DFT results

Ac4Ni3Pt2Hf5Ge4As2F10 (R3m, No. 160) by r2SCAN, from the elastic constants -> compressional wave speed in the polycrystal 4.52 km/s, shear-wave speed in the polycrystal 2.40 km/s, θ_D from the elastic constants C_ij 308 K
Mg2BeSi3N6 (P1, No. 1) by r2SCAN, from the elastic constants -> compressional wave speed in the polycrystal 10.89 km/s, shear-wave speed in the polycrystal 6.42 km/s, θ_D from the elastic constants C_ij 990 K